{"compound": "Ba2Sr2Bi2O", "space_group": "I4/mmm", "method": "r2SCAN and r2SCAN+rVV10", "wavenumber of the highest-lying longitudinal polar phonon [cm⁻¹]": 284}